DFT results

hexagonal Sc₄InC₂As (space group P6̄m2, hexagonal)
functional: r2SCAN meta-GGA
bulk modulus: 100 GPa